## TaGeSb in P4/nmm
r²SCAN+SOC results
average DOS within approximately ±0.2 eV of the Fermi level: 0.277 states/eV per atom

## TaAl in I41/amd, Ga substituting for Al, 1 in 18
r²SCAN results
average DOS within approximately ±0.4 eV of the Fermi level: 0.534 states/eV per atom

## WMo2Co2 in I4mm
EAM (force field) results
single-crystal elastic constant C44: 98.18 GPa
ν_VRH: 0.312
longitudinal sound speed in the polycrystalline material: 5.344 km/s
polycrystalline shear wave velocity: 2.792 km/s
Debye temperature from elastic wave velocities: 384.0 K

## Ti₃AsSe₃ in P6₃/m, (0001) face, slab thickness = 7.0 Å
r²SCAN results
remark: doubtful: the gap is so narrow that the bands may be crossed or inverted
theoretical band-gap energy: 0.09 eV